Simulation summary

1. cubic Cu (Fm-3m, #225), pair of substitutional Ru and Cl atoms on the Cu sublattice, 108-atom host supercell: r²SCAN (remark: this method missed its lab check on indium's pairs in Cu and Ag; the interaction reaches far, so further shells and periodic images may matter) binding energy of the lowest-energy configuration found (positive = attractive) 0.078 eV
2. free-standing monolayer 1H-MoS2 at 4% biaxial tension with two S vacancies, one in each face and as close as possible, plus one adsorbed Cu atom: rev-vdW-DF2 on r2SCAN+rVV10 geometries (remark: the same calculation in r2SCAN+rVV10 missed its lab check) E_sheet + E_free atom − E_sheet+atom at the most stable site 3.11 eV, transition-state energy for penetration relative to the free atom -2.08 eV, energy change from an adatom on the pristine sheet to the most stable site -1.41 eV, energy relative to an adatom on the pristine sheet at the transition state for passing through -0.37 eV